Simulation summary

According to DFT (PBEsol), a 5-atom Al cluster on TiN(111), with a full layer of F in the places of the next N (unreacted with the surface) (remark: the same calculation in r2SCAN+rVV10 missed its lab check; a lower flat form between the capping groups may have been missed; a larger cell may hold a lower, longer shape; rests on an intact structure that is metastable against reacting with the surface; an idealized termination) has a relative energy of the upright or heaped isomer with respect to the flat-lying isomer of -0.28 eV.

At the r²SCAN+rVV10 level, a 4-atom Mg cluster on bare β-Mo2N(001) (unreacted adsorbed state) (remark: this method missed its lab check; a larger cell may hold a lower, longer shape; the slab's magnetism may be an artefact; the heaped form may be barely stable, or a saddle) shows a relative energy of the upright or heaped isomer with respect to the flat-lying isomer of 2.08 eV.